Calculated properties

Crystal; Symmetry; Case; Method; Remark; Electron affinity [eV]
ordered AlP0.5As0.5; -; slab cut parallel to the (110) plane, thickness of about 8 Å, with substitution of the outermost As by Sb; r²SCAN; -; 4.18
Ag2MnCr2S6; C2/m; (010)-oriented surface, t_film = 15.4 Å; HSE06; -; 4.88
β-Be3N2; -; (10-10)-oriented surface, t_film = 9.8 Å; HSE06; -; 1.79
MgCd3STe3; P3m1; (11-20) surface, 11.1 Å film; N12-SX; -; 3.21
Sr2ScBiO6; P2_1/c; (010)-oriented surface, t_film = 11.6 Å; PBEsol; -; 4.77
Li3Tl2Br5; C2/m; (010)-oriented surface, t_film = 6.3 Å; r²SCAN; -; 2.73
CuGeO3; C2/m; freestanding sheet, thickness of 2 layers; r²SCAN; not the ground state; 5.66
BiTeS; C2/m; (001)-oriented surface, t_film = 22.5 Å; HSE06; -; 4.19
ordered Ba0.2Ca0.8Te; C2/m; (110)-oriented surface, t_film = 8.6 Å; PBEsol; -; 2.94
ZrSn4S10; C2/m; freestanding sheet, 1 ML; EV93; -; 5.11
Mg2CdS2Se; Cmc2_1; (100)-oriented surface, t_film = 12.3 Å; HSE06; -; 3.25
BaCoTe2O8; C2/m; (100) surface, 8.5 Å film; HSE06; -; 4.68
Cs2ZnSnTe4; I-42m; (100)-oriented surface, t_film = 9.0 Å; PBEsol; -; 3.81
NaSbS2; -; slab cut parallel to the (001) plane, thickness of about 11 Å, with substitution of the outermost Na by Tl; optB88-vdW; -; 3.97
GeP; R3m; freestanding sheet, 1 ML; rVV10; -; 4.62
Hg2Zn3S4Se; I-4m2; (100) surface, 7.9 Å film; HSE06; -; 4.06